DFT (LDA) run on Co₅Pd₄Ni (#156), +2% uniaxial strain along [1-100] finished: electronic density of states near the Fermi level (within about 0.2 eV) = 1.027 states/eV per atom, near-EF spin polarization = -68.10 %, largest local spin magnetic moment μ_spin = 1.863 Bohr magnetons